r2SCAN+rVV10 run on clean GaN(10-10) surface, surface N atom (bonded to 3 Ga, and to Hf of the adsorbate; 0.1 Å above the adsorbate-free surface's top heavy atom; one of 2 alike) beside the adsorbed product of the step HfCl4 → HfCl3* + Cl*, at a coverage of 1.01/nm² (remark: the product may have lower forms) finished: d_min(N–Ga) = 1.96 Å, length of the longest nitrogen–gallium bond = 2.01 Å, bond length between surface N and adsorbate Hf = 2.12 Å